crystal  space group  case  method  remark  result  lab value
cubic TiRu₃  Pm-3m, no. 221  -  DFT-r2SCAN  -  ΔEf -0.21 eV per atom  -
trigonal Cd₂HgZn₃O₆  P3m1, no. 156  -  MACE-MPA-0 (machine-learned potential)  -  B0 104 GPa  -
monoclinic K₂SrPb₂Se₄  C2/m, no. 12  -  DFT (LDA)  -  me* 0.28 mₑ  -
TaS2  P-3m1  on the lattice of TaSe2  DFT (LDA)  -  density of states within about 0.2 eV of the Fermi energy 0.634 states/eV per atom; Fermi-surface average of vF 4.505 10⁵ m/s  -
ThCr2Si2-type BaRu₂As₂  I4/mmm, no. 139  -  rSCAN  -  density of states within about 0.2 eV of the Fermi energy 0.344 states/eV per atom  -
monoclinic Li₂AlIrO₄  P2/m, no. 10  -  DFT-r2SCAN  -  V/N 8.9 A^3/atom  -
tetragonal Na₂MoF₅  P4/mmm, no. 123  -  DFT (LDA)  not the ground state; without LO-TO splitting  highest Γ-point phonon frequency 707 cm^-1  -
hexagonal CePdP  P6₃/mmc, no. 194  -  DFT-PBEsol  -  ΔEf -1.20 eV per atom  -
rhombohedral ScIn₂AlN₄  R-3m, no. 166  pressure: 2 GPa  DFT-PBEsol  -  calculated minimum direct energy gap 1.834 eV  -
orthorhombic Cd₂ZnSSe₂  Imm2, no. 44  -  r²SCAN+SOC  -  ΔEf -0.80 eV per atom  -
trigonal SrZn₂N₂  P-3m1, no. 164  -  DFT-r2SCAN  -  V/N 13.5 A^3/atom  -
R-Nb₂O₅  -  -  DFT-r2SCAN  -  lowest zone-center optical phonon frequency (negative if imaginary) 125.3 cm^-1; orientationally averaged electronic relative permittivity εr,∞ 4.715; static refractive index n(0) averaged over directions 2.171  Nb2O5 (B, C2/c): refractive index 2.64 (at 632.8 nm)